Computed values

Task: estimate the HSE06+D3(BJ) result for Bi7SbO4S8 (I4mm) (remark: doubtful: it includes the strain energy of another functional's geometry).
Answer: energy of mixing from Bi2OS2 and Sb2OS2 in the P4/nmm structure -2.823 meV/atom